DFT results

When a neutral tin vacancy in SnAl₂O₄ (space group Ama2) (42-atom cell, from the pure elements) is calculated with r2SCAN meta-GGA, the E_f is 4.64 eV. We ran r²SCAN+rVV10 on a neutral interstitial hydrogen atom in InTaOBr₄ (space group P1) (28-atom cell, from the pure elements) and found that its E_f is 0.88 eV. When neutral magnesium on the zinc site in a sheet of MgZnBi (24-atom cell, from the pure elements) is calculated with r2SCAN meta-GGA, the E_f is -0.14 eV. When a neutral S vacancy in ZrAsS (space group C2/m) (30-atom cell, from the pure elements) is calculated with r2SCAN meta-GGA, the E_f is 3.19 eV. When a neutral tellurium vacancy in V₃Te₂ (space group I4/mmm) (25-atom cell, Te-rich) is calculated with r2SCAN meta-GGA (remark: doubtful: it includes the strain energy of another functional's geometry), the E_f is 0.82 eV. When a neutral In-on-Zn antisite in La2ZnIn (space group P4/mmm) (32-atom cell, from the pure elements) is calculated with MACE-MPA-0 (machine-learned potential), the E_f is -0.28 eV. When a neutral sulfur vacancy (site 3 of 8) in MgCd₄Zn₃S₈ (space group Pm) (32-atom cell, from the pure elements) is calculated with SOGGA (remark: doubtful: it includes the strain energy of another functional's geometry), the E_f is 3.40 eV. When a neutral platinum vacancy (site 2 of 3) in Pt₅PdGe₂Si (space group Cm) (27-atom cell, from the pure elements) is calculated with r²SCAN+D3(BJ) (remark: doubtful: it includes the strain energy of another functional's geometry), the E_f is 1.11 eV. When neutral palladium on the yttrium site (site 1 of 2) in Y₃Pd₁₂In (space group P4/mmm) (32-atom cell, from the pure elements) is calculated with BEEF-vdW (remark: doubtful: it includes the strain energy of another functional's geometry), the E_f is 3.17 eV. When a neutral thallium vacancy (site 1 of 2) in Tl₂O (space group R3̄m) (24-atom cell, O-rich) is calculated with HSE06 hybrid DFT (remark: doubtful: it includes the strain energy of another functional's geometry), the E_f is 0.51 eV. We ran r²SCAN+SOC on a neutral phosphorus vacancy in CaNi₄AsP₂ (space group P4/mmm) (32-atom cell, from the pure elements) (remark: doubtful: it includes the strain energy of another functional's geometry) and found that its E_f is 2.67 eV. When a neutral cesium vacancy in CsBeBr₃ (space group C2/m) (40-atom cell, from the pure elements) is calculated with SevenNet-0 (machine-learned potential), the E_f is 3.33 eV.